- Ta$_{6}$AgAl (Pm$\bar{3}$, No. 200): SCAN electronic density of states near the Fermi level (within about 0.2 eV) 1.258 states/eV per atom
- CaSnCl$_{4}$ (P4/nmm, No. 129), at 2 GPa: HSE06@PBE calculated VBM–CBM gap 3.66 eV
- SnSi$_{3}$O$_{8}$ (C2, No. 5): LDA hole effective mass (harmonic mean over directions) 3.284 m_e
- GeGa$_{2}$Te$_{4}$, ultrathin sheet: PBE mean nearest-neighbour (NN) spacing 2.809 Å, out-of-plane distance between the outermost atoms 10.15 Å, lattice constant a 4.083 Å, mean bond length between the Ga site and its 6 nearest neighbours 2.905 Å
- hexagonal CsBa2AsBr2 (P-6m2, #187), -0.75% biaxial strain in the (0001) plane: PBE (remark: without LO-TO splitting) highest optical phonon frequency at Γ 155 1/cm
- In$_{2}$PAs (Cm, No. 8): vdW-DF calculated VBM–CBM gap 0.00 eV
- TaNbCo$_{6}$ (P$\bar{6}$m2, No. 187): SevenNet-l3i5 (machine-learned potential) ΔE$_{f}$ -0.23 eV/atom
- Au$_{2}$In (Amm2, No. 38), +1.5% biaxial strain in the (001) plane: PBE maximum first-shell Au–neighbour separation r$_{max}$ 3.397 Å, lattice strain Δd/d$_{0}$ of the (001) planes -2.907 %
- GaAlBN$_{3}$ (P3m1, No. 156): vdW-DF-C09 calculated direct band gap 3.278 eV
- GaAl$_{2}$N$_{3}$ (Cm, No. 8), Cm order with 44% unlike pairs: revPBE+D3 (remark: doubtful: it includes the strain energy of another functional's geometry) energy relative to the Cm ordering with 39% unlike pairs 0.930 meV atom⁻¹
- CaZn$_{3}$O$_{4}$ (Amm2, No. 38), +2% biaxial strain in the (010) plane, other dimensions held: PBEsol hole effective mass (harmonic mean over directions) 0.678 m_e, energy relative to the unstrained structure 8.433 meV atom⁻¹, average of the two in-plane principal stresses (tension taken as positive) 5.051 GPa
- BaAl$_{2}$HfO$_{6}$ (P4/mmm, No. 123): r2SCAN electron effective mass m* 0.60 m_e
- BiVO$_{4}$ (P$\bar{4}$m2, No. 115), at 20 GPa: rev-vdW-DF2 DOS at the Fermi level 0.817 states/eV per atom
- Sr$_{3}$PbF$_{8}$ (Pm$\bar{3}$m, No. 221), on the lattice of Ca3PbF8: PBE lowest zone-center optical phonon frequency (negative if imaginary) 97.97 1/cm, ⟨ε$_{∞}$⟩ 2.587, orientationally averaged refractive index in the long-wavelength limit 1.608, double refraction (n$_{e}$ − n$_{o}$) 0.000
- K2CoTiO4 (Pmm2): PBE (remark: doubtful) magnetic moment per atom 0.03 μB per atom
- WS$_{2}$ (Fd$\bar{3}$m, No. 227), on the lattice of SnS2: PBEsol (remark: doubtful) electronic density of states near the Fermi level (within about 0.4 eV) 1.113 states/eV per atom
- HfZrO$_{4}$ (Pmmn, No. 59): PBEsol (remark: doubtful) hole effective mass (harmonic mean over directions) 1.679 m_e
- bcc Au: r2SCAN (remark: doubtful) electronic density of states near the Fermi level (within about 0.2 eV) 0.274 states/eV per atom
- AuInO$_{2}$ (P6$_{3}$/mmc, No. 194), +1.2% uniaxial strain along [11-20]: PBEsol cell volume per atom 14.7 Å³ per atom
- ScGaO3 (P63/mmc), +1% uniaxial strain along [0001]: PBEsol cell volume per atom 11.0 Å³ per atom
- HfTi2VO8 (Cmmm), +0.8% biaxial strain in the (010) plane: LDA lattice constant a 6.535 Å, unit-cell parameter b 6.486 Å, lattice constant c 5.979 Å, mass density 5.938 g/cc, mean nearest-neighbour (NN) spacing 1.935 Å, shortest bond length from V to its first coordination sphere 1.897 Å
- CaHfO$_{2}$S (P4/mmm, No. 123), at 9 GPa: PBE (remark: without LO-TO splitting) highest optical phonon frequency at Γ 613 1/cm
- Ag$_{2}$GaAlO$_{4}$ (C2/m, No. 12), at 20 GPa: PBE+D3(BJ) hole effective mass (harmonic mean over directions) 1.134 m_e
- Cu2O (Pn-3m): PBE0 calculated VBM–CBM gap 2.74 eV [experiment: band gap 2.0 eV (cuprite)]